Simulation summary

r2SCAN predicts that Pr$_{2}$ZnBi$_{4}$ (space group No. 115) (remark: 4f levels left out) has a theoretical band gap of 0.00 eV. HSE06 predicts that Hf$_{2}$GaN (space group No. 194) has a free path beyond which half of the heat is carried at 300 K by the Boltzmann equation in HSE06 of 39.4 nm, a share of the heat-carrying phonons' scattering that is by four-phonon collisions at 300 K by the Boltzmann equation in HSE06 of 7.0 % and a rise in the lattice thermal conductivity in HSE06 at 300 K with one isotope of each element of 2.78 %. Boltzmann equation in r²SCAN, with Na's mass set to 1 gives NaSb (space group P21/c) (temperature: 300, mass of: Na, mass: 1.0) a mean lattice thermal conductivity at 300 K by the Boltzmann equation in r2SCAN, with one element's mass changed of 1.53 W/(m K), a lattice thermal conductivity in its best direction at 300 K by the Boltzmann equation in r2SCAN, with one element's mass changed of 2.35 W/(m K), a lattice thermal conductivity in its worst direction at 300 K by the Boltzmann equation in r2SCAN, with one element's mass changed of 1.07 W/(m K), a ratio of the best direction's lattice thermal conductivity to the worst's at 300 K by the Boltzmann equation in r2SCAN, with one element's mass changed of 2.19, a mean lattice thermal conductivity with one isotope of each element at 300 K by the Boltzmann equation in r2SCAN, with one element's mass changed of 1.54 W/(m K) and a mean width of the phonons, as a share of their frequency, at 300 K by the Boltzmann equation in r2SCAN, with one element's mass changed of 7.89 %. r2SCAN gives the (111) surface of L12 Cu3Ag (space group Pm-3m) a surface energy of 1.29 J/m2. r2SCAN predicts that β-Nb$_{2}$N has a density of 8.21 g/cm³, an energy above competing phases of -150 meV/atom, a cohesive energy of 6.92 eV/atom and a states at Fermi level of 0.37 per eV per atom. As measured, Nb2N (phase not stated) has a density of 8.31 g/cm³ (X-ray). Boltzmann equation in r²SCAN+rVV10 predicts that CsPrMnTe$_{3}$ (space group No. 63) has a share of the lattice thermal conductivity that is tunnelling between modes at 300 K by the Boltzmann equation in r2SCAN of 7.41 % and a mean width of the phonons, as a share of their frequency, at 300 K by the Boltzmann equation in r2SCAN of 2.21 %. r2SCAN gives huntite CaMg$_{3}$(CO$_{3}$)$_{4}$ a density of 2.89 g/cm³, an energy above competing phases of 5 meV/atom and a cohesive energy of 5.85 eV/atom. When it is measured, the density is 2.88 g/cm³ (huntite, X-ray). r2SCAN gives YInS3 (space group P212121) a net moment of 0.00 μB/atom.